DFT results

formula & space group & case & method & result \\
\hline
RhSi (rhodium silicide) & #14 & (010) slab, 4.6 Å thin film & LDA & electronic density of states near the Fermi level (within about 0.2 eV) 0.444 states/eV per atom \\
CdI2 (cadmium iodide) & #160 & isolated sheet, 1-layer & LDA & ionization potential (IP) 6.5 eV \\